Computed values

## Mo (space group Im-3m), free-standing 0.91 nm thick (111) film, 10 atomic layers, 300 K, current along [10-1]
PBEsol + non-self-consistent spin-orbit coupling on rescaled r2SCAN geometries results
remark: not checked against measurements
conductance per unit width in the ballistic limit (Fermi energy shifted by -0.2 eV): 8.22 G₀/nm
conductance per unit width in the ballistic limit (Fermi energy shifted by -0.1 eV): 7.24 G₀/nm
conductance per unit width in the ballistic limit (Fermi energy shifted by +0.1 eV): 6.61 G₀/nm
conductance per unit width in the ballistic limit (Fermi energy shifted by +0.2 eV): 5.72 G₀/nm

## bare Ru(0001) slab, reaction Ru(EtCp)2 → C14H17Ru* + H* (by C-H scission; Ru(EtCp)2 = bis(ethylcyclopentadienyl)ruthenium) at a full inhibitor layer of butanoic acid (bound by nPrCOOH → C4H7O2* + ½ H2; 6.3 per nm²), less one molecule per cell,, 1.57 nm² supercell
r2SCAN+rVV10 results
remark: an unconfirmed saddle; the inhibitors move aside, over an unknown barrier
TS bond length of the reacting C–H pair: 1.61 angstrom
TS bond length of the reacting H–Ru pair: 1.96 angstrom
TS bond length of the reacting C–Ru pair: 2.42 angstrom

## an O vacancy holding one H in amorphous InGaZnO4 of low density (5.24 g/cm³), charge 0, with H bonded to Zn at 1.62 Å, In at 2.23 Å, and 2.76 Å from the nearest O
r2SCAN meta-GGA results
remark: a learned potential made the glass
H Bader charge: -0.45 e

## the reaction Al(N(CH3)2)2(Cp)* → Al(N(CH3)2)2* + (Cp)* on Al/Sc-terminated Al3Sc(111)
rev-vdW-DF2 results
Al-C bond length in the transition state (breaking bond): 2.62 angstrom
magnitude of the TS imaginary frequency with the slab atoms held fixed: 61 cm⁻¹
ZPVE correction to the forward barrier height: -0.06 eV

## amorphous SiN:H network in which H makes up 20% of the atoms (Si44N62H26 cell), one CH4 molecule, passing through one cell's bottleneck ring (9 Si, 9 N), centered 1.23 Å from the nearest glass atom before insertion, nearest contact H···H = 1.59 Å
r2SCAN on r2SCAN+rVV10 geometries results
remark: not checked against measurements; the glass is a bond-switching model
permeation barrier (highest point on the lowest-barrier path through the glass, relative to the free gas): 3.58 eV
diffusion barrier (highest point on the lowest-barrier path through the glass, relative to the lowest-energy site): 2.96 eV

## Si(100)-(2×1), with one Cl on each dimer atom, O atom (in C2HF3O2; bonded to C, and to Si of the surface) of reacted CF3COOH (inserted into a surface Si-Si bond), coverage 0.85 per nm²
r2SCAN ΔSCF on r2SCAN+rVV10 geometries results
remark: not checked against measurements; other products may be lower
O 1s BE shift (reference: O attached to C in CF3COOH vapor): -1.84 eV
initial-state part of BE(O 1s) − BE(1s of C-bonded O in CF3COOH gas): 0.90 eV
final-state relaxation contribution to the O 1s chemical shift from oxygen bonded to carbon in the free CF3COOH molecule: -2.74 eV

## an isolated pair of neutral H and Ag atoms, lowest electronic state found, classical scattering by the repulsive part of the potential, by centre-of-mass energy
scalar-relativistic CCSD(T) results
remark: not checked against measurements
momentum-transfer cross section at 100 eV: 1.02 Å²
momentum-transfer cross section at 300 eV: 0.512 Å²
momentum-transfer cross section at 1000 eV: 0.188 Å²
momentum-transfer cross section at 3000 eV: 0.0600 Å²

## (0001) surface of β-Si3N4 terminated by OH (6.0 nm⁻²) and NH (6.0 nm⁻²), etch step (*N)2(*NH)Si(OH) + HF(g) + HF(g) → (*N)2SiF(OH)···*NH2 + HF(g) (HF adding across the Si-N back bond (to *NH), with a second HF as the proton's relay), 1.50 nm² surface cell
transition-state theory on HSE06-D3(BJ)//r2SCAN+rVV10 with a ωB97M-V cluster correction results
remark: r2SCAN+rVV10 missed its lab check on barriers; a higher saddle may lie on the way; the products lie above the transition state; the surface is metastable, as it has a lower form
log₁₀ of the surface reaction rate constant k (s⁻¹) from the adsorbed state at 25 °C: -5.1
log₁₀ of the surface reaction rate constant k (s⁻¹) from the adsorbed state at 250 °C: 2.2
log₁₀ of the surface reaction rate constant k (s⁻¹) from the adsorbed state at 600 °C: 6.0

## hydroxylated (1-102)-oriented α-Al2O3 slab with 4.1 singly coordinated and 4.1 bridging OH groups per nm², C atom (in C3H9Si; bonded to 3 H and Si; one of 3 alike) of the adsorbed product of the step O-H* + SiMe3(NMe2) → O-SiMe3* + HNMe2, 0.82 nm⁻² coverage
r2SCAN on r2SCAN+rVV10 geometries results
remark: the product may have lower forms
initial-state Bader charge of C (no core hole): -0.76 e
q_Bader(C) with the core hole (hole charge included): -1.41 e
Bader electron gain ΔN of the adsorbate in response to core ionization (overestimates the transferred charge): 0.08

## (0001) facet of LaF3, ligand transfer F* + AlCl(CH3)2 → Cl* + AlF(CH3)2, which hands Cl to a top La atom (originally bonded to 9 F), 1.33 nm² surface cell
transition-state theory on HSE06-D3(BJ)//r2SCAN+rVV10 results
remark: r2SCAN+rVV10 missed its lab check on barriers; a higher saddle may lie on the way; a lower path may exist; the products lie above the transition state; the saddle may be that of another motion
log10 k (k in s⁻¹) at 150 °C, starting from the adsorbed state: 6.2
log10 k (k in s⁻¹) at 250 °C, starting from the adsorbed state: 7.6
log10 k (k in s⁻¹) at 350 °C, starting from the adsorbed state: 8.5

## quartz (silica) (space group P3221, No. 154), pair made of silicon-site boron and silicon-site tin, charge 0, spin 1/2, about C1 symmetry, nucleus: Sn with 4 O at 1.90 to 1.97 Å, part of the defect, 1.97 Å from the atom with the most spin
DD-PBE0 on HSE06 geometries results
remark: the isotropic part lacks core polarization
¹¹⁹Sn isotropic hyperfine parameter: 223 MHz
anisotropic ¹¹⁹Sn hyperfine coupling constant b (A∥ = a + 2b): -10.6 MHz

## P substituting for Ti at the coincidence interface of C54 TiSi2(001) with Si-terminated 3C-SiC(111), one solute atom per 0.59 nm², matched at 3:7 surface cells, rotated by 10.7°, SiC strained by 1.6% and 1%, with a the shortest axis and c the longest
RPBE results
remark: the same calculation in r2SCAN missed its lab check; an idealized interface, with no sites tried inside the SiC; the two sides sheared, so it depends on the coverage
Δ(2γ_int) per solute atom in the Rice-Wang model, solute on the TiSi2 fracture surface (negative = embrittling): -0.85 eV

## (-111) face of bare monoclinic HfO2, ordered monolayer of the phosphonic acid C11H25O3P (R-PO(OH)2 → RPO3H* + H*, R = undecyl, H* on a surface anion), coverage 2.29 molecules nm⁻², 1 per surface cell
r2SCAN+rVV10 on rev-vdW-DF2 geometries results
remark: this kind of calculation missed its lab check; such changes were mostly too negative; protons moved, so the layer isn't quite the equation's product
work function shift relative to the uncoated surface, from the vacuum potential step in the absence of band bending: -1.32 eV

## (Sb, N) co-doped rutile TiO2 with 1 Sb replacing Ti and 1 N replacing O in 8 formula units, lowest-energy ordering found, stress-free Imm2 structure, ideal rutile setting with a ≤ b, clamped single-domain response at 0 K
DFT-LDA results
remark: the same calculation in r2SCAN+rVV10 missed its lab check; functionals disagree on how polar it is; undoped rutile TiO2 comes out much too soft
directionally averaged static relative permittivity εr: 140
static κ along the a axis: 128
εb(0): 128
static dielectric tensor component εcc: 165

## zincblende Al0.67Sc0.33N with 4.17% Y cation substitution, zero external stress, random alloy modelled by one Al30Sc16Y2N48 SQS
r2SCAN+rVV10 results
effective coordination number of N: 3.8
mean interatomic distance from N to its bonded neighbors: 1.961 angstrom

## aqueous conversion of [Ni(C3H4N2)(OH)(H2O)4]⁺ (octahedral, triplet, ligand bound by 1 ring N, protonated at ring N) to [Ni(C3H4N2)(OH)(H2O)3]⁺ (square pyramidal, triplet, ligand bound by 1 ring N, protonated at ring N), balanced by liquid water; ligand, in any protonation state: imidazole
PBE0-D3(BJ)/SMD//B3LYP-D4 with no outer waters results
remark: not checked against measurements
standard Gibbs energy change at 25 °C: 0.5 kJ mol⁻¹